Computed values

Crystal	Symmetry	Functional	Result	experimental value
MnFe2O4	R3m	r²SCAN+U+rVV10	largest atomic magnetic moment 4.08 μB; saturation magnetization 0.00 T; E(lowest non-FM order) − E(FM) -227 meV per magnetic atom	MnFe2O4 (spinel, Fd-3m): ordered moment 4.6 μB (for Mn, 4.2 K, tetrahedral A site, neutron diffraction), saturation magnetisation 0.503 T (293 K)
Ba2HfIrO6	Fm-3m	r2SCAN	E(lowest non-FM order) − E(FM) 40 meV per magnetic atom	-
magnesium cyanamide (MgCN2)	R-3m, no. 166	HSE06	calculated Eg 5.1 eV	-
Ni10O9(OH)2	P-3m1	r²SCAN+U+rVV10	largest atomic magnetic moment 1.67 μB; saturation magnetization 0.00 T; E(lowest non-FM order) − E(FM) -100 meV per magnetic atom	-